Q: What does r2SCAN+rVV10 give for the etch step (*O)2Si(CH3)2 + HF(g) + H2O(g) → (*O)SiF(CH3)2 + *OH + H2O(g) (HF breaking the Si-O back bond, with H2O as the proton's relay) on amorphous SiO2 functionalized with Si-CH3 at 4.1 groups per nm² (Si site with initial bond lengths Si-O 1.64, 1.65 Å and Si-C 1.84, 1.85 Å, breaking the 1.65 Å bond, 1.45 nm² cell) (remark: may include the release of crowding strain; one patch of a glass that a learned potential made; one site of one small amorphous model)?
A: The r(Si–F) (newly formed bond, product) is 1.62 Å and the r(O–H) (newly formed bond, product) is 0.97 Å.

Task: estimate the r2SCAN+rVV10 result for the etch step (*O)(*Si)(*SiH)SiF + HF(g) → (*O)(*Si)SiF2 + *SiH2 (HF breaking the Si-Si dimer bond; O inserted in one of its back bonds) on Si(100)-(2×1), with one H on each dimer atom (1.18 nm² cell).
Answer: length of the Si–F bond formed in the reaction, in the product geometry 1.59 Å and length of the Si–H bond formed in the reaction, in the product geometry 1.48 Å

Task: estimate the r2SCAN+rVV10 result for the etch step (*N)2(*NH)SiBr + HF(g) → (*N)2(*NH)SiF + HBr(g) (HF replacing Br) on β-Si3N4(0001) with NH2 and NH coverages of 6.0 and 6.0 nm⁻² (A_cell = 1.50 nm²).
Answer: r(Si–F) (newly formed bond, product) 1.61 Å